Calculated properties

r2SCAN+rVV10 predicts that the band of the bend of CH bonded to two C and Ru (mixed with the C-C stretch of CH bonded to two C and Ru; the 3rd highest in wavenumber of 5 such; 2 modes per cell) at the reacting site after the step O-H* + Ru(EtCp)(dmpd) → O-Ru(EtCp)* + Hdmpd (dmpd = 2,4-dimethylpentadienyl) on α-cristobalite SiO2(101) surface with 4.9 single silanol groups per nm² (1.6 nm² supercell) (remark: such values missed their lab check in r2SCAN+rVV10; the product may have lower forms) has an intensity-weighted band center in the harmonic approximation of 1214 1/cm.
r2SCAN+rVV10 predicts that a loss peak (mostly the Ge-H stretch of GeH bonded to three Ge) in the infrared difference spectrum (after less before, reacting groups only, field normal to the surface, 20 cm-1 line width) of the step Ge-H* + MoO2Cl2 → Ge-MoO2Cl* + HCl on dimerized Ge(100) slab (2×1 reconstruction, one terminal H per dimer atom) (1.3 nm² supercell) (remark: the product may have lower forms) has a harmonic vibrational frequency of 2061 1/cm.
r2SCAN+rVV10 gives the band of the antisymmetric stretch of H bonded to B and Si (mixed with the symmetric stretch of H bonded to B and Si; one mode per cell) at the reacting site after the step B2H6(g) → BH3* + BH3(g) (at the two atoms of one dimer (bare Si and bare Ge)) on otherwise H-covered Si(001)-2×1 (2.4 nm² cell) (remark: the product may have lower forms) a harmonic vibrational frequency of 1332 1/cm and a harmonic frequency with H replaced by D of 948 1/cm.
rev-vdW-DF2 predicts that the band of the rock of CH3 bonded to Si (mixed with the antisymmetric Si-C stretch of CH3 bonded to Si; the 2nd highest in wavenumber of 3 such; 2 modes per cell) at the reacting site after the step SiMe3(NMe2) → SiMe3* + NMe2* on clean (-111) facet of m-HfO2 (1.3 nm² supercell) (remark: such values missed their lab check in r2SCAN+rVV10; the product may have lower forms) has an intensity-weighted band center in the harmonic approximation of 739 1/cm.